Within HSE, a Ga-for-Zr substitution adjacent to a Ga-for-Zr substitution in monoclinic ZrO₂ (charge -1, spin 1/2, about C1 symmetry, nucleus: O with 1 Ga at 1.91 Å and 2 Zr at 2.17 to 2.22 Å, 2.5 Å from the atom with the most spin) (remark: this charge is never the stable one) is found to have a p-projected spin magnetization within the atom's PAW sphere of 0.102 electrons. A Si atom (in C4H12NSi; bonded to 2 H and N, and to N of the surface) of the adsorbed product of the step N-H* + SiH2(NEt2)2 → N-SiH2(NEt2)* + HNEt2 on (111) surface of TiN with a full NH overlayer where the next nitrogen layer would lie (surface coverage 1.08 nm⁻²) was studied in r²SCAN ΔSCF on r²SCAN+rVV10 geometries (remark: not checked against measurements; an idealized termination; the product may have lower forms), where its initial-state part of the Si 2p3/2 shift (relative to Si bonded to 2 H and 2 N in gaseous SiH2(NEt2)2, after adding the adsorbate-free surface's work function) equals -0.55 eV. Within optB86b-vdW on r²SCAN geometries, a Si-for-N substitution in Ta₄N₃ (space group I4/mmm) (ordered-vacancy NaCl-type structure, most stable of the symmetry-inequivalent sites) (remark: not checked against measurements) is found to have an E_sol(Si) vs. bulk Si and N₂ of 5.61 eV. the reactant complex of the gas-phase abstraction Ti(CH3)Cl3 + NH2 → Ti(CH2)Cl3 + NH3 (doublet) was studied in ωB97X-D3(BJ), where its scissile C–H bond distance equals 1.09 Å, its bond order (Mayer) of the C–H bond broken on going from reactants to products equals 0.96, its N–H distance (bond formed in the reaction) equals 2.33 Å and its N-H MBO (bond formed on reaction) equals 0.00. MoCl₄* dissociation to MoCl₃* + Cl* on NH/Mo(110) with 10.7 NH species/nm² (supercell area of 1.12 nm²) was studied in RPBE//rev-vdW-DF2 (remark: an adsorbed state may be short-lived), where its activation energy from the adsorbed reactant equals 0.03 eV. Within PBEsol on HSE06 geometries, a Si dangling bond (backed by two Si and one O) with P in place of the Si (charge -2; 0.5 Å into the Si from the interface; nearest its centre are P at 0.0 Å, Si at 2.2 Å and Si at 2.2 Å) in a stack of Al2O3 on Si(001) (remark: atoms' shifts narrowly missed their lab check; one small model of the interface; includes a wider rearrangement of the stack; the defect has rebonded away from its first site) is found to have a defect-induced initial-state Si 2p core-level shift for one atom 3.9 Å from the defect center of -0.33 eV and a defect-induced initial-state Si 2p core-level shift for one atom 4.0 Å from the defect center of -0.33 eV. Within PBEsol on r²SCAN geometries, vacancy-assisted Ir migration in NiSi₂ (space group Fm3̄m) (Ir_Si + V_Si start, lowest-energy pair with Ir on the Ni site, rich limits from the elemental phases or spontaneous vacancy formation, competing phases ignored) (remark: the same calculation in r2SCAN missed its lab check; may not be converged with the cell's size; an upper bound; diffusion in real samples may be far faster) is found to have an activation energy of diffusion with equilibrium vacancies, Ni-rich of 1.63 eV and an activation energy of diffusion with equilibrium vacancies, Si-rich of 2.31 eV. An Al-for-C substitution in 4H-SiC (k-type C site, M = 1 μB (q = +2), M = 2 μB (q = +1), metastable structure at q = +1) was studied in HSE (remark: the same atoms are lower as another defect; the spin is unsure; a lower electronic state was found; such values missed their lab check), where its relaxation energy in charge state +2, from the equilibrium geometry of charge state +1 equals 0.70 eV, its electron–phonon coupling strength (Huang–Rhys factor) in charge state +2, from the geometry of charge state +1 equals 18, its energy of the effective phonon mode at charge +2, 1D configuration coordinate for the +2/+1 transition equals 35 meV, its relaxation energy in charge state +1, from the equilibrium geometry of charge state +2 equals 1.05 eV, its electron–phonon coupling strength (Huang–Rhys factor) in charge state +1, from the geometry of charge state +2 equals 36 and its energy of the effective phonon mode at charge +1, 1D configuration coordinate for the +2/+1 transition equals 27 meV. Within r²SCAN, a Zn atom (bonded to 3 O; to 4 O without the defect; 2.64 Å from the defect) at an O vacancy holding one H (charge +1; as H on metal; the missing O was bonded to 2 Ga and 1 Zn; nearest metals Ga at 2.0 Å, Ga at 2.0 Å, Zn at 2.6 Å, Ga at 3.1 Å and Ga at 3.3 Å) in gallium zinc oxide (amorphous, 5 Ga per 1 Zn) (remark: not checked against measurements; a learned potential made the glass; without the cell's charged background, about 0.2 eV higher per unit of positive charge; with the core hole its sign may differ) is found to have an initial-state Zn 1s core-level shift (CLS) from the mean Zn binding energy in the defect-free film of 0.93 eV and an initial-state contribution to the Zn 1s binding energy shift, referenced to the same atom with no defect present of 0.66 eV. A Ti-for-Mg substitution adjacent to a Mg vacancy in MgO (space group Fm3̄m) (charge -2, spin 1, about C2v symmetry, nucleus: O with 5 Mg at 2.02 to 2.11 Å and 1 Ti at 2.20 Å, 2.2 Å from the atom with the most spin, mean of 2 alike) was studied in PBEsol on HSE06 geometries, where its Fermi contact hyperfine coupling a_iso of ¹⁷O equals 1.03 MHz, its axial component of the ¹⁷O hyperfine tensor, (A∥ − A_iso)/2 equals 1.85 MHz, its quadrupolar coupling constant χ of oxygen-17 equals -0.48 MHz and its integrated spin magnetization in the atom's Voronoi volume equals 0.061 electrons. a dangling-bond center As2O≡In• near the interface between HfO₂ and an In-terminated InAs(001) substrate (0.2 Å inside InAs from interface 1, the cation-terminated top InAs (001) surface capped by HfO₂) was studied in HISS (remark: one site in one model; the same calculation in HSE06 failed its lab check on Si and SiC), where its effective correlation energy U_eff at charge state 0 equals 0.03 eV. Within r²SCAN ΔSCF on r²SCAN+rVV10 geometries, a C atom (in C8H24N4Zr; bonded to 3 H and N; one of 8 alike) of reacted Zr(NMe2)4 (split into C4H12F2N2Zr (with F2 from the slab, with no bond to the surface) and 2 × C2H6N (on Si)) on Si(100)-(2×1) with the dangling bond of every dimer atom saturated by one F (surface coverage 0.85 nm⁻²) (remark: not checked against measurements; other products may be lower) is found to have a C 1s core-level shift (CLS) vs. gas-phase Zr(NMe2)4 C bonded to 3 H and N, mean of 8 alike atoms of 0.12 eV, an initial-state part of the C 1s shift (relative to C bonded to 3 H and N in gaseous Zr(NMe2)4, a mean over 8 such atoms) of 1.43 eV and a core-hole screening (final-state) term of the C 1s binding energy shift w.r.t. C with 3 H and one N neighbors in gas-phase TDMAZ, a mean over 8 such atoms of -1.31 eV. Within RPBE, rhenium diffusion along the CSL heterointerface of Rh(111) and Al-terminated α-phase Al₂O₃(0001) (3:1 lattice match, 30° rotation, strains of -2.2% and -2.2% in Al₂O₃) (remark: the same calculation in r2SCAN missed its lab check; an idealized interface; not relaxed in its magnetic state; the cell's two interfaces act on each other across the thin layer) is found to have a segregation energy referenced to the solute's lowest-energy site in bulk Rh (negative values favor segregation) of -0.25 eV. surface PF dissociation, PF* → F* + P*, on Mo–Si-terminated tetragonal MoSi₂(110) was studied in r²SCAN+rVV10//rev-vdW-DF2 (remark: the same calculation in rev-vdW-DF2 missed its lab check; the saddle is mainly another motion than the bond's breaking), where its activation energy from the adsorbed reactant equals 0.24 eV. A substitutional Ge impurity adjacent to a C self-interstitial in cubic diamond (C) (charge -1, spin 1/2, about Cs symmetry, nucleus: C with 4 C at 1.44 to 1.58 Å, 2.22 Å from the atom with the most spin, mean of 2 alike) was studied in r²SCAN on HSE06 geometries (remark: in a test radical the isotropic part was over 25% off the all-electron value), where its carbon-13 contact hyperfine coupling equals 72.0 MHz and its axial component b of the carbon-13 hyperfine tensor (A∥ = a + 2b) equals 5.47 MHz. An ordered monolayer of the sulfonic acid C8H18O3S (R-SO3H → RSO3* + ½ H2, R = octyl) on adsorbate-free Ni(111) surface (coverage 4.81 molecules nm⁻², 1 per surface cell) was studied in rev-vdW-DF2 (remark: this kind of calculation missed its lab check), where its monolayer height, measured from the uncoated surface's highest atom to the molecules' highest atom with H omitted equals 11.4 Å.